Simulation summary

According to DFT (PBE), Ta3NbV2N6 (space group P321) has a volume of 11 Å³ per atom.
According to rev-vdW-DF2, Ge₂SbAsTe₅ (space group No. 156) (remark: doubtful: the gap is so narrow that the bands may be crossed or inverted) has a calculated smallest direct gap of 0.195 eV.